Sr2ErBiO6 (P21/c)
functional: r2SCAN shifted to the HSE06 gap
refractive index at 589 nm for light polarized nearly perpendicular to the ab plane: 2.03
n (E ∥ b, λ = 589 nm): 2.04
index of refraction at 6° to the a-axis for a wavelength of 589 nm: 2.04

triclinic C15H11CuN11 (P-1)
functional: r2SCAN+rVV10
spontaneous magnetization: 0.030 T

Na3Ca2PdO6 (C2/m)
functional: DFT (r2SCAN)
shortest Pd–O bond length: 2.01 Å
shortest Ca–O bond length: 2.32 Å
shortest Na–O bond length: 2.33 Å

TaW4Mo5 (P4/mmm)
functional: DFT (r2SCAN)
interband ε2 at 0.5 eV: 37
interband ε2 at 0.75 eV: 30
interband ε2 at 1 eV: 34
interband ε2 at 1.25 eV: 34
interband ε2 at 1.5 eV: 32
interband ε2 at 2 eV: 24

rhombohedral UTlNa2Cl6 (R3)
functional: r2SCAN+U
VBM offset between the two spin channels: 2.40 eV
width of the fully spin-polarized energy window above the CBM: 0.07 eV

triclinic PuCu2AgCl8 (P-1)
functional: r2SCAN+U+rVV10
E_form: -1.2 eV atom⁻¹

orthorhombic In4Ag2Ba (Cmmm)
functional: DFT (r2SCAN)
average partial charge on barium by Bader partitioning: 1.30 e
average partial charge on silver by Bader partitioning: -0.57 e
average partial charge on indium by Bader partitioning: -0.04 e

tetragonal PtNi3Si2 (P4mm)
functional: DFT (r2SCAN)
density of states at the Fermi level: 0.16 per eV per atom

tetragonal GaZnV (P4/nmm)
functional: DFT (r2SCAN)
volume per atom: 15 Å³ per atom

TaFe3 (R3m)
functional: DFT (r2SCAN)
net spin moment: 1.6 Bohr magnetons per atom

tetragonal ScLa4 (I4/mmm)
functional: DFT (r2SCAN)
optical absorption per unit volume of a small spherical particle in water between 400 and 700 nm: 15 μm²/μm³
optical absorption per unit volume of a small spherical particle in water between 700 and 1350 nm: 3.5 μm²/μm³

tetragonal TiZrN2 (P4/mmm)
functional: DFT (r2SCAN)
energy width ΔE of the hyperbolic window: 0.00 eV
average interband ε₂ between 800 and 2500 nm: 3.8

RhCu3Al6 (Pnnm)
functional: DFT (r2SCAN)
PDOS(EF) of rhodium 4d orbitals per eV per atom of Rh: 0.23
PDOS(EF) of copper 3d orbitals per eV per atom of Cu: 0.065
PDOS(EF) of aluminum 3p orbitals per eV per atom of Al: 0.21

tetragonal InMg2LiTe4 (I-42m)
functional: DFT (r2SCAN)
non-SOC r2SCAN band gap: 2.27 eV

monoclinic Au8Pd2Sc (C2/m)
functional: DFT (r2SCAN)
unscreened intraband plasma energy: 4.50 eV
unscreened plasma energy (minimum over polarisation directions): 4.16 eV
negative of the ratio of the real to the imaginary part of the permittivity at 633 nm: 0.26
opaque-surface solar absorptance α_sol: 37 %
luminous transmittance of a 10 nm thick film: 23 %
energy width ΔE of the hyperbolic window: 0.00 eV

monoclinic C6H4Ag2N4 (P2_1/c)
functional: r2SCAN with spin–orbit coupling
magnitude of the valence-band spin splitting: 0.00 meV
α (VB spin splitting): 0.00 eV Å
spin splitting ΔCB: 0.00 meV
conduction band spin splitting parameter αc: 0.00 eV Å